Computed values

Crystal; Space group; Functional; Result
Ta2Al2O2BrCl7; P1, no. 1; r2SCAN+rVV10; "density ρ 4.127 g/cm^3; average nearest-neighbor distance 2.255 angstrom; unit cell dimension a 6.341 angstrom; b 7.696 angstrom; c 7.988 angstrom; d_avg (Al site to first-shell neighbours) 2.969 angstrom"
Ca2MgAg4Cd3; P-4m2; r2SCAN; "density ρ 6.243 g/cm^3; average nearest-neighbor distance 2.860 angstrom; unit cell dimension a 4.278 angstrom; c 12.69 angstrom; d_avg (Cd site to first-shell neighbours) 2.790 angstrom"